DFT results

Within r2SCAN+U, Cs3F9Fe2 [P63/mmc, No. 194] is found to have a field gradient Vzz (Fe) of 2.31 ×10²¹ V/m² and a field gradient's asymmetry (Fe) of 0.00.
Within r2SCAN+rVV10, C6H7NO3S [Pca21] is found to have an electron mass (along a) of 2.8 m_e, an electron mass (along b) of 4.0 m_e and an electron mass (along c) of 26 m_e.